First-principles data

gaseous Co(SiCl3)Cl by ωB97M-V//ωB97X-D3(BJ) (remark: a ground state's spin is unsure) -> energy of the doublet relative to the quartet 25.4 kJ/mol
gaseous Rh(NH2)2F4 by r2SCAN-D4//ωB97X-D3(BJ) (remark: the doublet is spin-contaminated, so the true gap may be twice this) -> energy of the doublet relative to the quartet 42.5 kJ/mol
gaseous Co(SiClF2)(tmeda)Cl, tmeda: tetramethylethylenediamine by r2SCAN-D4//ωB97X-D3(BJ) -> energy of the doublet relative to the quartet 20.1 kJ/mol